| compound | symmetry | case | functional | remark | result |
|---|---|---|---|---|---|
| interstitial Au in amorphous Ti47N33O20 | - | relaxed from the largest voids, mean over sites | r2SCAN | this method missed its lab check; a learned potential made the glass; other atoms move most in some hops; single hops understate the barrier to diffusion | minimum migration energy for one hop 1.51 eV; saddle-point energy of the lowest-barrier hop relative to bulk Au 3.14 eV |
| fluorinated anatase TiO2(101) bearing F at 5.2 terminal and 5.2 bridging sites per nm² | - | O atom (bonded to C, and to Ti of the surface) of intact adsorbed acetic acid, coverage 0.86 per nm² | r2SCAN ΔSCF on r2SCAN+rVV10 geometries | its lab check passed, but had no case like this | O 1s core ionization energy (relative to the vacuum level of the surface with no adsorbate, calibrated using one experimental peak) 539.06 eV; O 1s binding energy shift relative to the substrate peak 1.72 eV; O 1s initial-state shift vs. the substrate line 0.08 eV; final-state component of the O 1s CLS (referenced to the substrate line) 1.64 eV |
| gaseous Rh(iPr-amd)(C2H4) | - | name: (N,N'-diisopropylacetamidinato)(ethylene)rhodium | binary-encounter-Bethe (BEB) theory on G0W0 levels//ωB97X-D3(BJ) | not checked against measurements | total electron impact ionisation cross-section at 50 eV 40.6 Å²; total electron impact ionisation cross-section at 70 eV 42.5 Å²; total electron impact ionisation cross-section at 100 eV 41.2 Å²; total electron impact ionisation cross-section at 200 eV 32.6 Å²; total electron impact ionisation cross-section at 500 eV 19.1 Å²; total electron impact ionisation cross-section at 1000 eV 11.6 Å² |
| amorphous In-Ga oxide (In:Ga = 1:5) | - | Ga atom (bonded to 4 O; to 5 O without the defect; 2.13 Å from the defect) at an O vacancy holding two H (charge +2; as one H on metal and a hydroxyl; the missing O was bonded to 3 Ga; nearest metals Ga at 1.8 Å, Ga at 2.1 Å, Ga at 2.1 Å, Ga at 3.1 Å and Ga at 3.6 Å) | r2SCAN | such values missed their lab check; a learned potential made the glass | ⁷¹Ga quadrupolar coupling constant C_Q 37.9 MHz; electric-field-gradient (EFG) asymmetry η 0.13 |
| decomposition of surface-bound N2O to surface-bound NO and N on Rh(111) with 9.9 coadsorbed O atoms per nm² | - | 1.01 nm² cell | optB88-vdW//rev-vdW-DF2 | the same calculation in rev-vdW-DF2 missed its lab check on clean surfaces' barriers; the barrier may be far too high, as the path may not begin at the reactant's lowest pose; the layer rearranges into a higher form than its reference, and a lower one may exist; the search may have missed a lower arrangement of the layer; the saddle is mainly another motion than the bond's breaking | activation energy from the adsorbed reactant 1.53 eV; saddle-point energy with respect to the gaseous reactant 1.23 eV |
| Ge dangling bond backed by two Si and one Ge near the interface of SiO2 on relaxed Si0.25Ge0.75(001) | - | 1.4 Å into the Si0.25Ge0.75 from interface 1, total charge 0, reaction: Ge• + NH3 → Ge-NH2 + H | HISS | one path at one site in one model; the bonds that change differ from those named; the released atom ends up bonded, not free; an end point may not be fully relaxed; the products have a lower arrangement; not checked against measurements | ΔE_FS vs. DB⁰ + NH3(g) 0.97 eV |
| monoclinic zirconium(IV) oxide | No. 14 | Ga–Hf complex (Ga_{Zr}–Hf_{Zr}), charge 0, spin 1/2, about C1 symmetry, nucleus: Ga with 6 O at 1.91 to 2.17 Å, part of the defect, 2.17 Å from the atom with the most spin | PBEsol on HSE06 geometries | a lower, rearranged state exists | ⁶⁹Ga quadrupole coupling constant 20.2 MHz; Voronoi spin population of the atom -0.006 electrons |
| zincblende boron nitride | - | Co replacing B (Co_{B}), charge 0, spin 1, about Cs symmetry, nucleus: Co with 4 N at 1.77 to 1.79 Å, part of the defect and with the most spin | HSE06 | not checked against measurements; the sign means little, as η is near 1 | quadrupolar coupling constant C_Q of ⁵⁹Co -53.3 MHz; EFG asymmetry (V_xx − V_yy)/V_zz 0.96 |
| α-aluminum(III) oxide | No. 167 | C–Y complex (C_{O}–Y_{Al}), charge +1, spin 1/2, about C1 symmetry, nucleus: C with 1 O at 1.54 Å, 3 Al at 1.98 to 2.10 Å and 1 Y at 2.49 Å, part of the defect and with the most spin | r2SCAN on HSE06 geometries | a lower, rearranged state exists; in a test radical the isotropic part was over 25% off the all-electron value | A_iso(¹³C) 137 MHz; ¹³C anisotropic hyperfine parameter b (A∥ = a + 2b) 73.3 MHz |
| bare Cu(100) surface | - | ordered monolayer of the thiol C11H22S (R-SH → RS* + ½ H2, R = undec-10-enyl), 5.26 molecules per nm², 2 per cell | r2SCAN+rVV10 on rev-vdW-DF2 geometries | not checked against measurements | substrate workfunction (WF) before SAM deposition 4.66 eV |
| 3R-moly disulfide | - | I replacing S (I_{S}), on the 3a site with 3 Mo neighbours at a mean 2.40 Å | DD-RSH-CAM | - | I–Mo nearest-neighbour bond length for charge 0 2.73 angstrom; displacement of I from the lattice site in charge state 0 0.47 angstrom; I–Mo nearest-neighbour bond length for charge -1 2.82 angstrom; displacement of I from the lattice site in charge state -1 0.52 angstrom |
| HfF4(-111) surface | - | reaction Hf(OCH3)2* + 2 F* → Hf vacancy + HfF2(OCH3)2(g) at a top Hf atom (originally bonded to 6 F), 1.78 nm² cell | ωB97M-V//r2SCAN+rVV10 | not checked against measurements; a state may be metastable | desorption energy of the volatile etch product 3.44 eV |
| amorphous In-Ga oxide (In:Ga = 3:1) | - | O atom (bonded to 3 In and 1 Ga; 3.34 Å from the defect) at an O vacancy with one H 2.6 Å away (charge -1; as H on metal; the missing O was bonded to 3 In; the metals nearest to the vacant site are In at 1.6 Å, In at 2.2 Å, In at 2.5 Å, In at 2.8 Å and Ga at 3.0 Å) | LAK on r2SCAN geometries | such values missed their lab check; a learned potential made the glass; it may ionize in a larger cell; metals trap two of the electrons, and in HSE06 such forms are almost never as stable as charge +1 | ¹⁷O quadrupolar coupling constant C_Q 1.20 MHz |
| bimolecular gas-phase abstraction step Br + Ga(CH3)3 → Ga(CH2)(CH3)2 + HBr | - | - | ωB97X-D3(BJ) | - | ΔS_rxn at 298 K and 1 bar 30.7 J/(mol K); reaction zero-point energy change ΔE_ZPE -16.9 kJ mol⁻¹ |
| gaseous W(CH3O)2Cl3 | - | - | ωB97M-V//ωB97X-D3(BJ) | - | multiplicity of the electronic ground state 2 |
| protonolysis reaction AlF3 + CH3C(O)OH → Al(CH3C(O)O)F2 + HF in the gas phase | - | - | PBE0-D3(BJ)//ωB97X-D3(BJ) | the same calculation in ωB97M-V missed its lab check on activation energies; the saddle lies below the separated products | enthalpic barrier at 298 K from infinitely separated reactants along the singlet reaction path -57.8 kJ mol⁻¹ |